Computed values

NiCo3Mo2Nb2Si4 [P1] / r2SCAN / E_form -0.5 eV per atom
MgTe2O5 [Pbcn] / r2SCAN / density 5.11 g cm⁻³ / energy relative to competing phases 10 meV per atom / E_coh 4.16 eV per atom
CaTlCsSi4O10 [P-1] / r2SCAN+rVV10 / incompressibility 40 GPa
In2Sr3BaO6Cl2 [P21] / r2SCAN / volume per atom 18 Å3/atom